chalcopyrite copper gallium diselenide(110) slab, 7.9 Å slab by HSE06 -> CBM depth below vacuum 3.66 eV [expt.: CuGaSe2 (I-42d): electron affinity = 4 eV]
SrCuO6I(11-20) slab [P312], 10.3 Å slab by HISS -> CBM depth below vacuum 5.29 eV
SrGeF [R-3m], (11-20) surface, 4.1 Å film by GGA-PBEsol -> CBM depth below vacuum 2.75 eV
K2NaNbO4 [I-4], (100) surface, 5.7 Å film by vdW-DF2 -> CBM depth below vacuum 0.80 eV
Pb3SnSe3Te [P4mm], (110) surface, 15.7 Å film by WC -> CBM depth below vacuum 3.83 eV
In4GaPAs4(010) slab [Cm], 4.2 Å slab by r2SCAN+rVV10 -> CBM depth below vacuum 3.54 eV
Ga2Al3N5(001) slab [C2/m], 9.2 Å slab by r2SCAN+D3(BJ)-ATM -> CBM depth below vacuum 2.83 eV
InNbO3 [R-3], sheet, 1 layer by LDA -> CBM depth below vacuum 3.20 eV
Pb4S2SeTe(10-10) slab [R-3m], 6.2 Å slab by r²SCAN -> CBM depth below vacuum 4.13 eV
Hf2S3Se, sheet by r²SCAN -> CBM depth below vacuum 5.13 eV
Ge4SSe3, gallium dopant on a germanium site (Ga_Ge) (site 3 of 4) in a sheet, 1 in every 16 substituted by HSE06 -> CBM depth below vacuum 4.09 eV
BaPdO3(11-20) slab [P6_3mc], 5.7 Å slab by r²SCAN -> CBM depth below vacuum 3.13 eV
Hf2ZrSiC4 [P3m1], (11-20) surface, 3.5 Å film by HSE06 -> CBM depth below vacuum 2.38 eV
BaMnP2Se8(10-10) slab [P-3], 15.8 Å slab by r²SCAN -> CBM depth below vacuum 5.75 eV
BeCN2(110) slab [I-42d], 13.6 Å slab by LDA -> CBM depth below vacuum 2.41 eV
calcium silicon nitride(110) slab [I-42d], 3.7 Å slab by MS1 -> CBM depth below vacuum 1.68 eV
YCuMnTe3 [Cmcm], 2D sheet, layer count 2 by HSE06 (remark: doubtful) -> CBM depth below vacuum 4.37 eV
In2Ga3PSb4(11-20) slab [R3m], 4.3 Å slab by r²SCAN -> CBM depth below vacuum 3.75 eV
Sn4SSe7 [Cm], 2D sheet, 1-layer by SCAN (remark: doubtful) -> CBM depth below vacuum 5.22 eV
BiSbTe3 [R3m], sheet, 2 layers by HSE03 (remark: doubtful) -> CBM depth below vacuum 4.42 eV
BaCaPb [P4/nmm], (001) surface, 8.4 Å film by r2SCAN+rVV10 -> CBM depth below vacuum 1.80 eV
Na2CdSiSe4 [I-42m], (001) surface, 9.9 Å film by HISS -> CBM depth below vacuum 5.41 eV
CdZn4S5(100) slab [Imm2], 7.7 Å slab by r²SCAN -> CBM depth below vacuum 3.58 eV
In3GaAlSb5(100) slab [Imm2], 9.0 Å slab by r²SCAN -> CBM depth below vacuum 3.96 eV
BaCoO2(10-10) slab [P3_121], 6.6 Å slab by GAM -> CBM depth below vacuum 2.57 eV
CsSnSb(010) slab [C2/m], 8.9 Å slab by r2SCAN+SOC -> CBM depth below vacuum 3.10 eV
GaAlAsSb [R3m], (11-20) surface, 6.3 Å film by r²SCAN -> CBM depth below vacuum 4.78 eV
PbCdSe2(10-10) slab [P6_3mc], 11.0 Å slab by r²SCAN -> CBM depth below vacuum 3.84 eV
Al2BP3(100) slab [Imm2], 7.2 Å slab by HSE12s -> CBM depth below vacuum 4.51 eV
LiYS2(001) slab [I4_1/amd], 11.0 Å slab by HISS -> CBM depth below vacuum 2.60 eV
Ga2AlNAs2(010) slab [Cm], 3.7 Å slab by HSE06 -> CBM depth below vacuum 3.22 eV
H3OBr [R3m], 2D sheet, layer count 2 by r2SCAN+rVV10 (remark: doubtful) -> CBM depth below vacuum 2.70 eV